{"formula": "Ti12Zn2AlGa", "sg": "Fm-3", "xc": "LDA", "calculated electronic band gap [eV]": 0.0}
{"formula": "InAlS2Se", "sg": "Cmc2_1", "xc": "r²SCAN+D3(BJ)", "calculated electronic band gap [eV]": 2.1}
{"formula": "Ru5Ni2", "sg": "R-3m", "case": "(11-20) surface, 6.6 Å film", "xc": "HSE03", "calculated electronic band gap [eV]": 0.0}
{"formula": "ThPo2Br2", "sg": "C2/m", "case": "(001) surface, 6.7 Å film", "xc": "HSEsol", "calculated electronic band gap [eV]": 1.5}